{"compound": "LaPtSn", "space_group": "P31m", "system": "In substituting for Sn, 1 in 9", "method": "r2SCAN", "ΔE_sub [eV]": -0.1}
{"compound": "SnGe11", "space_group": "P-4m2", "system": "B substituting for Ge (site 1 of 6), 1 in 44", "method": "PBEsol", "ΔE_sub [eV]": 1.0}
{"compound": "MgTl2SnTe4", "space_group": "I-42m, No. 121", "system": "point defect Al_Sn, substituted fraction x = 1/4", "method": "PET-MAD-S 1.6 (machine-learned potential)", "ΔE_sub [eV]": -0.7}
{"compound": "4H-NbSe2", "space_group": "P-6m2", "system": "Zr substituting for Nb (site 3 of 3), 1 in 12", "method": "rVV10", "ΔE_sub [eV]": -0.8}
{"compound": "1T-SnSe2", "space_group": "P-3m1, No. 164", "system": "point defect Bi_Se, substituted fraction x = 1/18", "method": "rev-vdW-DF2", "ΔE_sub [eV]": 1.3}
{"compound": "ZnTiSiO5", "space_group": "Cc, No. 9", "system": "point defect Sb_Si, substituted fraction x = 1/4", "method": "PBEsol", "ΔE_sub [eV]": 6.3}
{"compound": "Ta3W2Mo3", "space_group": "R-3m, No. 166", "system": "point defect Sc_Ta, substituted fraction x = 1/12", "method": "r2SCAN+rVV10+SOC", "ΔE_sub [eV]": 1.5}
{"compound": "Fr2WOCl5", "space_group": "I4mm", "system": "S substituting for O, 1 in 4", "method": "r2SCAN", "ΔE_sub [eV]": 2.5}
{"compound": "PtCuZn3", "space_group": "C2/c", "system": "Cd substituting for Cu, 1 in 6", "method": "HSE06", "ΔE_sub [eV]": 0.4}
{"compound": "TiTa2B4", "space_group": "Immm, No. 71", "system": "point defect Nb_Ta, substituted fraction x = 1/10", "method": "SOGGA", "remark": "doubtful: it includes the strain energy of another functional's geometry", "ΔE_sub [eV]": 0.0}
{"compound": "Ru2Pt3", "space_group": "R-3m, No. 166", "system": "point defect Au_Pt (next to 12 Pt), substituted fraction x = 1/21", "method": "HSE06", "remark": "doubtful: it includes the strain energy of another functional's geometry", "ΔE_sub [eV]": 0.4}
{"compound": "L12-ordered Fe3Pt", "system": "point defect Ag_Fe, substituted fraction x = 1/24", "method": "PBEsol", "ΔE_sub [eV]": 0.8}
{"compound": "ZrTaSe4", "space_group": "P-3m1, No. 164", "system": "point defect Bi_Se (next to 3 Ta), substituted fraction x = 1/16", "method": "vdW-DF3-opt1", "remark": "doubtful", "ΔE_sub [eV]": 1.8}
{"compound": "AgHg2TlS4", "space_group": "I-42m, No. 121", "system": "point defect Sb_Hg, substituted fraction x = 1/8", "method": "PET-OMat-S+D3(BJ) (machine-learned potential)", "ΔE_sub [eV]": 0.6}
{"compound": "Mg6CdZnO8", "space_group": "Cmmm, No. 65", "system": "point defect Sb_Mg (site 2 of 2), substituted fraction x = 1/12", "method": "LDA", "remark": "doubtful: it includes the strain energy of another functional's geometry", "ΔE_sub [eV]": 7.0}
{"compound": "Rh", "space_group": "Fm-3m", "system": "Al substituting for Rh, 1 in 27", "method": "PBEsol", "ΔE_sub [eV]": -1.8}
{"compound": "2H-GaP", "system": "point defect Cl_P, substituted fraction x = 1/18", "method": "LDA", "remark": "doubtful: it includes the strain energy of another functional's geometry", "ΔE_sub [eV]": 1.6}
{"compound": "Pt3AuSb8", "space_group": "R-3, No. 148", "system": "point defect Si_Sb (next to 1 Au, 2 Pt and 1 Sb), substituted fraction x = 1/16", "method": "r2SCAN+SOC", "remark": "doubtful: it includes the strain energy of another functional's geometry", "ΔE_sub [eV]": 0.2}
{"compound": "Ni3Ga2Al", "space_group": "P-3m1, No. 164", "system": "point defect Zn_Ga, substituted fraction x = 1/12", "method": "HSE06", "ΔE_sub [eV]": 0.3}
{"compound": "V3Te2", "space_group": "I4/mmm, No. 139", "system": "point defect P_Te, substituted fraction x = 1/10", "method": "rVV10", "ΔE_sub [eV]": -0.5}
{"compound": "ScIn2AlN4", "space_group": "R3m, No. 160", "system": "point defect Pb_Al, substituted fraction x = 1/4", "method": "r2SCAN+rVV10", "ΔE_sub [eV]": 5.9}
{"compound": "Zn8S5Se3", "space_group": "Pmm2", "system": "As substituting for Se (site 2 of 2), 1 in 6", "method": "HSE06", "remark": "doubtful: it includes the strain energy of another functional's geometry", "ΔE_sub [eV]": 2.4}
{"compound": "Cd6S2Se3Te", "space_group": "Cm, No. 8", "system": "point defect P_Se (site 2 of 3), substituted fraction x = 1/9", "method": "PET-OMat-S (machine-learned potential)", "ΔE_sub [eV]": 1.6}
{"compound": "Ta2W3S5Se5", "space_group": "Cm, No. 8", "system": "point defect P_Se (site 1 of 5), substituted fraction x = 1/15", "method": "MACE-MPA-0 (machine-learned potential)", "remark": "doubtful: it includes the strain energy of another functional's geometry", "ΔE_sub [eV]": 1.0}